Simulation summary

Crystal, System, Functional, Remark, Result
elementary step Al(CH3)2* + TiF4* → Al(CH3)2F* + TiF3* on Al-terminated Al3Ti(110), -, rev-vdW-DF2, this method puts whole depositions too far uphill, reaction energy with each species adsorbed separately 0.45 eV
ZB GaN containing 4.17% lutetium (cation basis), "cell and ions relaxed to zero stress, single Ga46Lu2N48 SQS cell", r²SCAN+rVV10, not checked against measurements, relative energy (wurtzite phase = 0) 18.8 meV per formula unit
an isolated pair of neutral S and Cl atoms, "lowest electronic state found, head-on collision, by centre-of-mass energy", scalar-relativistic Hartree-Fock, not checked against measurements, distance of closest approach at 1 eV 1.642 Å; distance of closest approach at 3 eV 1.554 Å; distance of closest approach at 10 eV 1.392 Å; distance of closest approach at 30 eV 1.197 Å; distance of closest approach at 100 eV 0.945 Å; distance of closest approach at 300 eV 0.670 Å
amorphous organosilicate dielectric (SiCOH) averaging 0.33 methyl groups per silicon atom (simulated as Si30C10O55H30), "one CH4 molecule, at the saddle point for passage through one cell's bottleneck, whose centre lies 1.74 Å from the closest atom of the undistorted glass network, closest approach 2.02 Å between H and H", r²SCAN+rVV10, the glass is a bond-switching model, "ω_harm of the guest (highest mode, fixed host) 3160 cm^-1; 2nd highest harmonic normal-mode frequency of the gas species with the glass network fixed 3150 cm^-1; harmonic vibrational frequency of the guest's 3rd highest mode with the glass atoms frozen 3130 cm^-1; 4th highest harmonic frequency from the guest-only partial Hessian 3020 cm^-1; 5th highest harmonic frequency from the guest-only partial Hessian 1550 cm^-1; 6th highest harmonic frequency from the guest-only partial Hessian 1550 cm^-1"